DFT results

* Al2 As1 Bi1 (11-20) surface (P3m1), thickness t = 8.5 Å: PBE ionization potential (IP) 4.7 eV
* Al4 As5 Ga1 (Cm): PBE lattice parameter a 7.027 Å, cell length b 4.057 Å, c 16.72 Å